DFT results

| formula | space group | system | method | remark | electron band mass [m₀] |
|---|---|---|---|---|---|
| monoclinic GaAlS₂Se | Cc | - | DFT (r2SCAN) | doubtful | 0.49 |
| Cd2Zn3S3Se2 | Imm2 | - | DFT-PBEsol | - | 0.11 |
| monoclinic Zn₂SiF₈ | C2/m | - | DFT (r2SCAN) | - | 0.52 |
| cubic AgBC₄P₄ | P4̄3m | - | DFT (LDA) | - | 1.87 |
| monoclinic ZrCaAsPO₈ | Cm | - | BEEF-vdW | - | 1.23 |
| Cd4HgSeTe4 | I-4 | - | DFT-PBEsol | doubtful: the gap is so narrow that the bands may be inverted | 0.03 |
| WMoSeTe3 | Pmn21 | sheet, 2 layers | MVS | - | 0.48 |
| cubic AlPtTa | F4̄3m | - | DFT (r2SCAN) | - | 0.18 |
| rhombohedral UO₂F₂ | R3̄m | sheet, 4-layer stack | SOGGA | doubtful | 8.20 |
| tetragonal MgBa₂S₂I₂ | I4/mmm | - | r2SCAN+rVV10+SOC | - | 0.51 |
| Pb2SiGeO6 | Fm-3m | - | vdW-DF3-opt2 | doubtful: the gap is so narrow that the bands may be inverted | 0.21 |
| Cs2MgBr4 | I4/mmm | - | r2SCAN+SOC | - | 0.38 |
| monoclinic ordered In₀.₅Ga₁.₅Al₂N₃P | Cm | - | DFT-PBEsol | doubtful: the gap is so narrow that the bands may be inverted | 0.24 |
| rhombohedral Sc₂Te₃ | R3̄c | - | OFR2 | doubtful | 0.78 |
| Al2GeTe | I-42d | - | PBEsol+D3 | doubtful | 0.32 |
| cubic Ga₂PbO₄ | Fd3̄m | - | DFT-PBEsol | - | 3.09 |
| SrCuBiSe3 | P21/m | - | r2SCAN+SOC | - | 0.34 |
| hexagonal ZrSe₂ | P6₃mc | sheet, 1 ML | LDA (VWN) | - | 0.36 |
| orthorhombic CdAg₂SiS₂Se₂ | Fmm2 | - | DFT (r2SCAN) | - | 0.16 |
| Sn2SSe3 | Cm | - | r2SCAN+D3(BJ) | doubtful | 0.35 |
| trigonal ordered LiBa₀.₅Ca₀.₅P | P3̄m1 | - | SCAN+rVV10 | - | 0.49 |
| Mg4CdHgSe6 | P1 | - | HSE12 | - | 0.19 |
| monoclinic ordered MoSSe₀.₅Te₀.₅ | C2/m | sheet, 2-layer stack | rVV10 | - | 0.62 |
| CsSnSb | P63mc | - | WC | - | 0.59 |
| trigonal IrMgRbCl₆ | P312 | - | HSEsol+SOC | doubtful | 4.83 |
| orthorhombic AgZnMgF₅ | Cmc2₁ | - | DFT-PBEsol | - | 0.49 |
| gamma-PdCl₂ | - | sheet, 4-layer stack | rev-vdW-DF2 | - | 0.67 |
| Sc3InGaN5 | Imm2 | - | DFT (LDA) | - | 0.31 |
| hexagonal MoTe₂ | P6̄m2 | sheet, 3-layer stack | r2SCAN+rVV10 | doubtful | 0.60 |
| orthorhombic TaYN₂O | Pmc2₁ | - | DFT-PBEsol | doubtful | 1.02 |
| trigonal MnS₂O₆F₂ | P3̄ | sheet, 2-layer stack | HSE06+D3(BJ) | - | 0.60 |
| orthorhombic AgAuK₂O₄ | Amm2 | - | DFT (LDA) | - | 1.05 |